cubic BN [F4̄3m], Vac_N-C_N complex, charge +1, spin 1/2, about Cs symmetry, nucleus: B with 4 N at 1.55 to 1.60 Å, 2.41 Å from the atom with the most spin; HSE06 hybrid DFT (remark: in a test radical the isotropic part was over 25% off the all-electron value); isotropic ¹¹B hyperfine coupling a: 5.54 MHz; axial ¹¹B hyperfine coupling b (A∥ = a + 2b): 0.90 MHz